Simulation summary

formula & space group & case & expt. & method & remark & result \\
\hline
PtNiCu$_2$ & P4/mmm & - & - & PBEsol & - & density of states N(E) averaged over approximately E$_F$ ± 0.4 eV 1.347 states/eV per atom; largest atomic spin magnetic moment 0.000 μ_B \\
Ru$_3$GeSi$_2$ & P4/mmm & neutral vacancy on the ruthenium sublattice (14-fold site), 24-atom supercell, referenced to the pure elements & - & optB86b-vdW & doubtful: it includes the strain energy of another functional's geometry & defect formation enthalpy ΔH$_f$ 1.76 eV \\
SrSnS2 & P21/m & (010) surface, 10.4 Å film & - & HSE06 & - & calculated energy band gap 1.03 eV \\
InBi & P4/nmm & (101) surface, 3.5 Å film & - & HSE06 & doubtful: it includes the strain energy of another functional's geometry & surface formation energy 0.36 J/m2 \\
La$_2$AgAl$_7$ & P$\bar{4}$m2 & substitutional zinc impurity at the aluminum site (site 2 of 5), 1 out of 28 & - & r2SCAN & - & substitution energy E$_{sub}$ -0.26 eV \\
Ca$_2$Rh$_4$NiB$_4$ & Fmmm & substitutional zirconium impurity at the calcium site, 1 out of 8 & - & r2SCAN+SOC & - & density of states N(E) averaged over approximately E$_F$ ± 0.4 eV 0.231 states/eV per atom \\
orthorhombic beryllium silicon nitride(0 1 0) & Pna2$_1$ & film 8.6 angstroms in thickness & - & PET-OMat-S (machine-learned potential) & - & surface formation energy 2.38 J/m2 \\
TiCo$_2$Al(1 0 0) & Imm2 & film 6.2 angstroms in thickness & - & r2SCAN & - & density of states N(E) averaged over approximately E$_F$ ± 0.2 eV 0.638 states/eV per atom; spin polarization near E$_F$ -36.25 %; largest atomic spin magnetic moment 1.402 μ_B \\
BaYF$_5$ & C2/c & substitutional europium impurity at the yttrium site, 1 out of 4 & - & PBE0 & doubtful & calculated largest energy gap near the Fermi level 6.172 eV \\
Ba$_2$SnTe$_3$ & P$\bar{3}$m1 & neutral vacancy on the barium sublattice, cell size N$_{atoms}$ = 24 & - & HSE06 & doubtful: the cell, or its vacuum, may be too small for this result & average outward displacement of the defect's nearest neighbors 0.232 Å; greatest distance moved by any host atom 0.338 Å \\
LaPdGe2 & Cmcm & - & - & PET-OMat-S (machine-learned potential) & - & compression modulus 84 GPa \\
Ba$_2$GeO$_2$S$_2$ & P2$_1$/m & - & - & r2SCAN+D3(BJ) & - & electron effective mass 0.58 m_e \\
bcc elemental sodium & - & - & C11 = 7.68 GPa (bcc, single crystal, 298 K), C12 = 6.1 GPa (single crystal, 300 K), C44 = 4.19 GPa (single crystal, 299 K, low reliability) & PBEsol & - & density of states N(E) averaged over approximately E$_F$ ± 0.4 eV 0.459 states/eV per atom; elastic stiffness constant C$_{11}$ 7.94 GPa; elastic stiffness constant C$_{12}$ 7.83 GPa; elastic stiffness constant C$_{44}$ 7.24 GPa \\
CoNi$_2$Al$_2$(0 0 1) & I4/mmm & film 21.5 angstroms in thickness & - & mBEEF & - & density of states N(E) averaged over approximately E$_F$ ± 0.2 eV 0.550 states/eV per atom \\
HgTl(1 1 0) & Pm$\bar{3}$m & film 8.0 angstroms in thickness & - & HSE03+SOC & - & density of states N(E) averaged over approximately E$_F$ ± 0.2 eV 0.527 states/eV per atom \\
Nb$_4$W$_3$Mo$_4$(1 1 0) & C2/m & film 8.9 angstroms in thickness & - & PET-OMAD-S (machine-learned potential) & - & surface formation energy 3.02 J/m2 \\